Li2MnSiSe4 (I-42m)
functional: DFT (PBEsol)
effective mass of electrons: 1.72 m₀

arsenic monosulfide (C2/c, No. 15)
functional: TASK
remark: doubtful
effective mass of electrons: 1.11 m₀

cubic calcium metasilicate perovskite (Pm-3m, No. 221), -1.5% uniaxial deformation along [001]
functional: LDA (VWN)
effective mass of electrons: 0.40 m₀

ScAgSe2 (P-3m1, No. 164), (10-10)-plane biaxial strain: +1.5%
functional: AM05
remark: doubtful
effective mass of electrons: 0.44 m₀

InSbSSe2 (P3m1, No. 156), +1% uniaxial deformation along [11-20], cell otherwise fixed
functional: HSE06+D3(BJ)
effective mass of electrons: 0.17 m₀

Hg3GeO4 (P1)
functional: r²SCAN+rVV10
effective mass of electrons: 0.58 m₀

BaCaBiBr (R-3m, No. 166)
functional: LDA (VWN)
effective mass of electrons: 0.19 m₀

CaGeTe2 (P4/mmm)
functional: DFT-LDA
effective mass of electrons: 0.11 m₀

SnH2Br2 (C2/c, No. 15)
functional: r²SCAN+D3(BJ)-ATM
effective mass of electrons: 0.50 m₀

PoPBr (P3m1, No. 156)
functional: r²SCAN+D3(BJ)
effective mass of electrons: 0.19 m₀

C6Br3F3 (C2/c, No. 15)
functional: rev-vdW-DF2
effective mass of electrons: 0.68 m₀

Al3Ga3S6TeSe2 (Cm, No. 8), (001)-plane biaxial strain: +1%
functional: r2SCAN meta-GGA
remark: doubtful
effective mass of electrons: 0.29 m₀

CdSrPBr (R3m, No. 160)
functional: DFT (PBEsol)
effective mass of electrons: 0.17 m₀

Li2PtCl6 (Fm-3m, No. 225)
functional: DFT (PBEsol)
effective mass of electrons: 0.51 m₀

Mg2Hg5S5Se2 (Cm, No. 8)
functional: r2SCAN meta-GGA
effective mass of electrons: 0.07 m₀

LiLuS2 (R-3m, No. 166), (0001)-plane biaxial strain: -3%
functional: r2SCAN meta-GGA
effective mass of electrons: 0.42 m₀